Simulation summary

| Formula | Symmetry | Functional | Result |
|---|---|---|---|
| Ru2P | Pnma | derived from the RPA on formation and cohesion (on PBEsol's orbitals) | E_form(RPA) normalised by the number of P atoms -1.13 eV |
| cubic Ca3NiO4 | Pm-3m | GGA-PBE | volume 13 Å^3/atom |
| triclinic AgCo(SO4)2 | P-1 | r²SCAN+U | ρ 4.03 g/cc; E_hull (compound itself excluded from the hull) -3 meV/atom |
| trigonal AsSeS | P3121 | r2SCAN meta-GGA | volume 30 Å^3/atom |